DFT results

r²SCAN gives NaRhO$_3$ (space group R$\bar{3}$, #148) a mass density of 4.74 g/cm^3, a formation energy with respect to competing phases of 34 meV atom⁻¹ and an E$_{coh}$ per atom of 4.10 eV/atom.
r²SCAN gives Co$_3$Ir (space group P2$_1$/m, #11) a mass density of 12.92 g/cm^3, a formation energy with respect to competing phases of 41 meV atom⁻¹, an E$_{coh}$ per atom of 5.29 eV/atom and a total DOS at the Fermi energy of 0.80 per eV per atom.
r²SCAN+U+rVV10 gives Cd$_2$In$_2$Se$_5$ (space group R3m, #160) a mass density of 5.67 g/cm^3 and a formation energy with respect to competing phases of 42 meV atom⁻¹.
r²SCAN predicts that BaAlSi (space group P6$_3$/mmc, #194) has a mass density of 3.83 g/cm^3, a formation energy with respect to competing phases of -35 meV atom⁻¹, an E$_{coh}$ per atom of 3.91 eV/atom and a total DOS at the Fermi energy of 0.45 per eV per atom.
r²SCAN predicts that Hg$_5$Ga$_6$O$_{14}$ (space group Cmc2$_1$, #36) has a mass density of 7.87 g/cm^3, a formation energy with respect to competing phases of 99 meV atom⁻¹ and an E$_{coh}$ per atom of 3.68 eV/atom.
r²SCAN+rVV10 gives Np2Te3 (space group Pnma) a mass density of 8.93 g/cm^3, a formation energy with respect to competing phases of -79 meV atom⁻¹ and an E$_{coh}$ per atom of 4.85 eV/atom.
LDA gives Cs$_2$BaSiO$_4$ (space group C2/m, #12) a mass density of 5.35 g/cm^3.
r²SCAN+rVV10 predicts that CsY$_3$Bi$_2$Se$_2$ (space group R$\bar{3}$m, #166) has a mass density of 6.35 g/cm^3, a formation energy with respect to competing phases of 20 meV atom⁻¹, an E$_{coh}$ per atom of 4.61 eV/atom and a total DOS at the Fermi energy of 0.06 per eV per atom.